Al2As2Ga4N3P (R3) was studied in DFT-HSE06 (remark: doubtful: it includes the strain energy of another functional's geometry), where its mixing energy relative to Ga4Al2N3P3 and Ga4Al2N3As3 in the R3 structure equals 2.232 meV per atom.